We ran PET-MAD-S 1.6 (machine-learned potential) on Mg2SbH [P4/nmm, #129] and found that its lowest zone-centre optic mode frequency (negative when imaginary) is -188.3 cm^-1.

We ran DFT-PBEsol on Pb4Se3Te [C2/m] and found that its ω_max(Γ) of the simulation cell is 133.3 cm^-1.

When Ca2Cu3Si [R-3m] is calculated with DFT-PBEsol, the lowest zone-centre optic mode frequency (negative when imaginary) is 120.0 cm^-1, the phonon-limited in-plane resistivity ρab at 300 K is 22.02 uOhm cm, the ρph(300 K) along c is 14.59 uOhm cm, the electron-phonon coupling parameter is 0.372 and the conduction-electron mean free path at 300 K is 7.529 nm.

We ran HSEsol on CaZn3SeTe3 [R3m] (-0.8% biaxial strain in the (0001) plane) and found that its calculated bandgap energy is 2.10 eV.